DFT results

Crystal	Space group	System	Functional	Remark	Result
NbGaBa2O6	Fm-3m, cubic	missing niobium atom	DD-RSH-CAM	-	transition level above valence band (+3/+2) 2.10 eV; transition level below conduction band (+3/+2) 3.73 eV; transition level above valence band (-2/-5) 2.62 eV; transition level below conduction band (-2/-5) 3.21 eV
orthorhombic calcium zirconate	-	zirconium-on-calcium antisite defect	r2SCAN with HSE06 band edges	further charges may be stable	transition level above valence band (+2/+1) 4.92 eV; transition level below conduction band (+2/+1) 0.72 eV
ZnCd3Te4	P-43m, cubic	missing tellurium atom	DD-RSH-CAM	-	transition level above valence band (+2/0) 0.87 eV; transition level below conduction band (+2/0) 1.25 eV; transition level above valence band (0/-2) 1.95 eV; transition level below conduction band (0/-2) 0.17 eV
Ge8Se7S	P-1, triclinic	fluorine atom occupying a selenium lattice site, site multiplicity 2, Wyckoff letter i, coordinates 0.03, 0.52, 0.15	HSE06	-	transition level above valence band (+1/-1) 0.92 eV; transition level below conduction band (+1/-1) 0.50 eV
Ba2LaNbO6	C2/m	O vacancy, site 4i at 0.27 0 0.2	r2SCAN with HSE06 band edges	further charges may be stable	transition level above valence band (+2/+1) 3.73 eV; transition level below conduction band (+2/+1) 0.85 eV; transition level above valence band (+1/0) 4.34 eV; transition level below conduction band (+1/0) 0.24 eV
Sr2ScTaO6	P21/c	interstitial H	r2SCAN with HSE06 band edges	-	transition level above valence band (+1/-1) 4.12 eV; transition level below conduction band (+1/-1) 0.97 eV
YScO3	Ibca	Y vacancy, site 8d at 0.25 0.03 0	r2SCAN with HSE06 band edges	further charges may be stable	transition level above valence band (+2/+1) 0.96 eV; transition level below conduction band (+2/+1) 4.66 eV; transition level above valence band (+1/0) 1.00 eV; transition level below conduction band (+1/0) 4.62 eV; transition level above valence band (0/-2) 1.69 eV; transition level below conduction band (0/-2) 3.93 eV
barium zirconate	I4/mcm, tetragonal	missing barium atom	HSE06	-	transition level above valence band (+2/+1) 0.45 eV; transition level below conduction band (+2/+1) 4.24 eV
Ag2SrBaTe2F2	P4mm, tetragonal	missing fluorine atom	HSE06	-	transition level above valence band (+1/0) 1.52 eV; transition level below conduction band (+1/0) 0.77 eV
GaBaF5	P212121, orthorhombic	fluorine self-interstitial	HSE06	-	transition level above valence band (+1/0) 1.27 eV; transition level below conduction band (+1/0) 7.27 eV; transition level above valence band (0/-1) 3.11 eV; transition level below conduction band (0/-1) 5.43 eV
tricalcium aluminate	I4/mmm, tetragonal	lithium atom occupying a calcium lattice site, site multiplicity 4, Wyckoff letter e, coordinates 0 0 0.18	r2SCAN with HSE06 band edges	further charges may be stable	transition level above valence band (0/-1) 0.60 eV; transition level below conduction band (0/-1) 3.61 eV
C19H20O	Cmc21, orthorhombic	missing oxygen atom	HSE06	-	transition level above valence band (+1/0) 1.31 eV; transition level below conduction band (+1/0) 3.07 eV; transition level above valence band (0/-1) 4.00 eV; transition level below conduction band (0/-1) 0.38 eV
Pb2CuO9PS	P21/m, monoclinic	missing oxygen atom, site multiplicity 2, Wyckoff letter e, coordinates 0.11 0.25 0.58	HSE06	further charges may be stable	transition level above valence band (+2/+1) 1.34 eV; transition level below conduction band (+2/+1) 1.01 eV
SnTi2O6	P-31m, trigonal	missing titanium atom	HSE06	further charges may be stable	transition level above valence band (+1/0) 1.51 eV; transition level below conduction band (+1/0) 1.97 eV; transition level above valence band (0/-2) 1.52 eV; transition level below conduction band (0/-2) 1.95 eV; transition level above valence band (-2/-4) 1.75 eV; transition level below conduction band (-2/-4) 1.72 eV
NaRhZrO4	Imma	Zr vacancy	r2SCAN with HSE06 band edges	-	transition level above valence band (-2/-3) 1.94 eV; transition level below conduction band (-2/-3) 1.14 eV; transition level above valence band (-3/-4) 2.15 eV; transition level below conduction band (-3/-4) 0.93 eV
HZO	Pc, monoclinic	missing zirconium atom next to a fluorine atom occupying an oxygen lattice site, ordered alloy	PBE0	the host may rearrange around F_O–v_Zr(0); F_O–v_Zr can rearrange into a lower defect	transition level above valence band (0/-1) 2.08 eV
Zn2MgSe3	Cc, monoclinic	zinc-on-selenium antisite defect, crystallographic site 4a located at 0.37, 0.24, 0.63	r2SCAN with HSE06 band edges	further charges may be stable	transition level above valence band (+2/+1) 1.47 eV; transition level below conduction band (+2/+1) 1.31 eV; transition level above valence band (+1/0) 1.62 eV; transition level below conduction band (+1/0) 1.16 eV; transition level above valence band (0/-1) 2.42 eV; transition level below conduction band (0/-1) 0.37 eV
Ca5Si2N6	C2/m, monoclinic	carbon atom occupying a nitrogen lattice site, site multiplicity 4, Wyckoff letter i, coordinates 0.36, 0, 0.07	r2SCAN with HSE06 band edges	-	transition level above valence band (+1/0) 0.34 eV; transition level below conduction band (+1/0) 3.38 eV; transition level above valence band (0/-1) 1.49 eV; transition level below conduction band (0/-1) 2.23 eV
BaWTeO5F2	P21/c	S on F's site, site 4e at 0.0 0.67 0.97	HSE06	further charges may be stable	transition level above valence band (+3/+1) 1.44 eV; transition level below conduction band (+3/+1) 3.09 eV; transition level above valence band (+1/-1) 2.29 eV; transition level below conduction band (+1/-1) 2.25 eV
GaBiCa2O6	P21/c, monoclinic	missing gallium atom	HSE06	-	transition level above valence band (+3/+1) 1.18 eV; transition level below conduction band (+3/+1) 1.56 eV; transition level above valence band (+1/-3) 1.77 eV; transition level below conduction band (+1/-3) 0.98 eV
InGaN2	I-42d	Mg on In's site	DD-RSH-CAM	-	transition level above valence band (0/-1) 0.04 eV; transition level below conduction band (0/-1) 1.56 eV
KScO2	R-3m	interstitial H	HSE06	-	transition level above valence band (+1/-1) 3.91 eV; transition level below conduction band (+1/-1) 1.46 eV
ScVO8Se2	P21/c, monoclinic	chromium atom occupying a scandium lattice site	HSE06	-	transition level above valence band (+1/0) 0.49 eV; transition level below conduction band (+1/0) 3.47 eV; transition level above valence band (0/-1) 3.00 eV; transition level below conduction band (0/-1) 0.95 eV
θ-Al2O3	C2/m	Si on Al's site next to a vacancy of Al	r²SCAN	the host may rearrange around Si_Al–v_Al(0); the host may rearrange around Si_Al–v_Al(-1)	transition level above valence band (0/-1) 0.47 eV